## Mo7CrN8 [Pmm2, no. 25], (001)-plane biaxial strain: +2.4%, cell clamped out of plane
LDA results
DOS near EF (about ±0.4 eV): 0.506 states/eV per atom

## Mo4AlSe8 [F-43m, no. 216]
GGA-PBEsol results
remark: doubtful
DOS near EF (about ±0.4 eV): 0.377 states/eV per atom
electron spin polarization in an energy window around EF: -20.44 %

## HfZr2NbO8 [P-4m2, no. 115]
GGA-PBE results
remark: doubtful
DOS near EF (about ±0.4 eV): 0.252 states/eV per atom

## ReBiO4 [Cmcm, no. 63], uniaxially strained by -1% along [001]
GGA-PBE results
DOS near EF (about ±0.4 eV): 0.231 states/eV per atom

## W2MoReS8 [P3m1, no. 156]
optB88-vdW results
DOS near EF (about ±0.4 eV): 0.250 states/eV per atom

## Nb4S5Se3 [P3m1], +2% biaxial strain in the (0001) plane
GFN1-xTB (tight binding) results
DOS near EF (about ±0.4 eV): 1.048 states/eV per atom
strain energy per atom: 4.981 meV/atom
half-trace of the in-plane stress tensor (compression negative): 2.013 GPa

## CdFeCr4S8 [F-43m, no. 216]
GGA-PBE results
remark: not the ground state
DOS near EF (about ±0.4 eV): 0.379 states/eV per atom
electron spin polarization in an energy window around EF: -28.31 %
highest spin moment of any atom: 3.093 Bohr magnetons

## Co9PtNi2 [P4/mmm]
GGA-PBEsol results
DOS near EF (about ±0.4 eV): 1.108 states/eV per atom
electron spin polarization in an energy window around EF: -63.11 %
highest spin moment of any atom: 1.678 Bohr magnetons

## Ta2I2F11 [C2]
r²SCAN results
DOS near EF (about ±0.4 eV): 0.154 states/eV per atom

## InWN2 [P63/mmc]
r²SCAN results
remark: doubtful
DOS near EF (about ±0.4 eV): 0.395 states/eV per atom

## Co4GeSi3 [P2_1, no. 4], P = 7.5 GPa
GGA-PBE results
DOS near EF (about ±0.4 eV): 0.365 states/eV per atom

## Mo3CrN4 [P-6m2, no. 187], 6% unlike-species pairs, P3m1 ordering
r²SCAN results
DOS near EF (about ±0.4 eV): 0.546 states/eV per atom

## Sn2Si6C7Ge [P3m1], +2.4% biaxial strain in the (0001) plane, other dimensions held
LDA results
DOS near EF (about ±0.4 eV): 0.093 states/eV per atom
half-trace of the in-plane stress tensor (compression negative): 8.522 GPa

## W4GeSi7 [Pm], +0.8% biaxial strain in the (001) plane
GGA-PBE results
DOS near EF (about ±0.4 eV): 0.160 states/eV per atom
strain energy per atom: 2.764 meV/atom
half-trace of the in-plane stress tensor (compression negative): 4.043 GPa

## Cu12AlZnBi2 [P-6m2, no. 187], uniaxially strained by -1.6% along [11-20]
GGA-PBEsol results
DOS near EF (about ±0.4 eV): 0.316 states/eV per atom
strain energy per atom: 0.682 meV/atom
uniaxial stress σ (positive in tension): -1.165 GPa

## HfZrTa2S8 [P2/m, no. 10], uniaxially strained by -3% along [010]
PBE+D3(BJ) results
DOS near EF (about ±0.4 eV): 0.327 states/eV per atom
strain energy per atom: 9.323 meV/atom
uniaxial stress σ (positive in tension): -5.143 GPa

## VTaC2 [P-6], +2.4% biaxial strain in the (11-20) plane
GGA-PBEsol results
remark: doubtful: the average over energy may be far from the value at the Fermi level itself, and can even change the other way
DOS near EF (about ±0.4 eV): 0.507 states/eV per atom

## V2InO4 [Fd-3m, no. 227]
PBE+rVV10L+U results
remark: not the ground state
DOS near EF (about ±0.4 eV): 0.523 states/eV per atom
electron spin polarization in an energy window around EF: 91.14 %
highest spin moment of any atom: 2.247 Bohr magnetons

## Pb6C5Ge [P31m, no. 157]
LDA results
DOS near EF (about ±0.4 eV): 0.065 states/eV per atom

## NbW2MoS8 [P3m1, no. 156], -1% (0001) biaxial strain
LDA results
DOS near EF (about ±0.4 eV): 0.187 states/eV per atom

## MoAsI [Pnma, no. 62], -1% (001) biaxial strain
PBE+D3(BJ) results
DOS near EF (about ±0.4 eV): 0.575 states/eV per atom
strain energy per atom: 2.415 meV/atom
half-trace of the in-plane stress tensor (compression negative): -1.684 GPa

## AlO (aluminum monoxide) [F-43m, no. 216]
GGA-PBE results
DOS near EF (about ±0.4 eV): 0.370 states/eV per atom

## W3Mo2Si10 [C2/m], +1% uniaxial strain along [010]
GGA-PBEsol results
DOS near EF (about ±0.4 eV): 0.124 states/eV per atom
strain energy per atom: 1.574 meV/atom
uniaxial stress σ (positive in tension): 3.800 GPa

## VTe4 [C2/c]
rev-vdW-DF2 results
DOS near EF (about ±0.4 eV): 0.524 states/eV per atom